Simulation summary

[HSE06] BaRuIn₃ [R-3m]: average DOS within approximately ±0.4 eV of the Fermi level = 0.469 states/eV per atom
[LDA] Ge7SiC4 [P3m1], neutral C vacancy (site 1 of 4), 36-atom cell: average DOS within approximately ±0.4 eV of the Fermi level = 0.162 states/eV per atom
[r2SCAN] Nb₂W₃Si₃C₈ [P3m1], In on the Nb site (site 1 of 2), 25% In-doped: average DOS within approximately ±0.4 eV of the Fermi level = 0.395 states/eV per atom
[PBEsol] Y2Mn3FeSi4 [P-4m2], Ni substituting for Fe, 1 in 4: average DOS within approximately ±0.4 eV of the Fermi level = 0.629 states/eV per atom, spin polarisation in the vicinity of the Fermi level = -18.78 %, net spin magnetic moment per cell = 23.97 Bohr magnetons, maximum atom-resolved spin moment = 2.029 Bohr magnetons
[r2SCAN] Ru₅Ge [P2/m]: average DOS within approximately ±0.4 eV of the Fermi level = 1.027 states/eV per atom
[PBEsol] BaSr3Cu2 [C2/m], Au substituting for Cu (site 2 of 2), 1 in 12: average DOS within approximately ±0.4 eV of the Fermi level = 0.877 states/eV per atom
[PBEsol] CuCo₂Te₄ [I4₁/amd], neutral Cu self-interstitial, 28-atom supercell: average DOS within approximately ±0.4 eV of the Fermi level = 0.445 states/eV per atom
[r2SCAN] Ba₈Bi₅Te [I-4], Sb on the Bi site (site 2 of 2), 1 out of 10: average DOS within approximately ±0.4 eV of the Fermi level = 0.707 states/eV per atom